In3AlAs4 (space group P-43m), interstitial N, an ordered alloy / DD-RSH-CAM / distance between N and its nearest neighbor Al in the +1 charge state: 1.78 Å / distance between N and its nearest neighbor As in the 0 charge state: 1.78 Å / distance between N and its nearest neighbor Al in the -1 charge state: 1.77 Å